Calculated properties

Ca3Ga3Si2TaO14 in P321 was studied in WC (remark: doubtful: it includes the strain energy of another functional's geometry), where its formation energy equals -2.66 eV per atom.
Within RPA@r2SCAN, CdCo2O3 in P3m1 (remark: not the ground state) is found to have a formation energy of -1.02 eV per atom.
B2Al4N3As3 in P3m1 was studied in PBEsol, where its formation energy equals -0.33 eV per atom.
Within r2SCAN-L, NbZrTa2Ge2 in I4mm is found to have a formation energy of -0.48 eV per atom.
ordered Mg0.5Zn0.5Se0.5Te0.5 in Cc was studied in PBEsol, where its formation energy equals -0.76 eV per atom.
PbSn3Se4 in Cmmm was studied in LDA, where its formation energy equals -0.43 eV per atom.
Within GAM, CaZnGe in P63/mmc (remark: doubtful: it relaxed to a cell whose proportions differ from the given one's by over 8%) is found to have a formation energy of -0.15 eV per atom.
Within r2SCAN-L, GaSc2Au in Fm-3m is found to have a formation energy of -0.68 eV per atom.
Within PBEsol, ScIn2GaO6 in P-6m2 is found to have a formation energy of -2.17 eV per atom.
ScHf5 in P-62m was studied in r²SCAN, where its formation energy equals -0.01 eV per atom.
MoAlSb in I4mm was studied in TM, where its formation energy equals -0.27 eV per atom.
Within PBEsol, Zr2Al in I4/mmm is found to have a formation energy of -0.30 eV per atom.
Within HSE06, Co2Pt2NiAl in P4mm (remark: doubtful: it includes the strain energy of another functional's geometry) is found to have a formation energy of -0.42 eV per atom.
CaCu2Ag2 in I4/mmm was studied in optB88-vdW, where its formation energy equals -0.12 eV per atom.
In3Ga3P4Sb2 in P3m1 was studied in PET-MAD-S 1.6 (machine-learned potential), where its formation energy equals -0.29 eV per atom.
Within r2SCAN+rVV10, ScZr4Mg in Cmmm is found to have a formation energy of 0.05 eV per atom.
CoPt2Cu in P4/mmm was studied in SevenNet-0 (machine-learned potential), where its formation energy equals -0.11 eV per atom.
ordered GaAs0.8Sb0.2 in Imm2 was studied in r2SCAN+D3(BJ)-ATM, where its formation energy equals -0.38 eV per atom.
Mo2BGa in P63/mmc was studied in HSE06 (remark: doubtful: it includes the strain energy of another functional's geometry), where its formation energy equals -0.28 eV per atom.
Within PBEsol+D3, AgInGeTe2S2 in C2 is found to have a formation energy of -0.28 eV per atom.
Within r2SCAN+D4, Ba3Au2Zn2As4 in P-3m1 is found to have a formation energy of -0.92 eV per atom.
Within r²SCAN, Sn2PtTe6 in P-3m1 (remark: doubtful: it includes the strain energy of another functional's geometry) is found to have a formation energy of -0.24 eV per atom.
CsNO2 in C2 was studied in r²SCAN, where its formation energy equals -0.99 eV per atom. Measurements on CsNO2 (Pm-3m) find a formation enthalpy of -369.45 kJ/mol, or -0.95727 eV/atom (298.15 K).
Within LDA, MgCdZn2S3Se in Cm is found to have a formation energy of -0.92 eV per atom.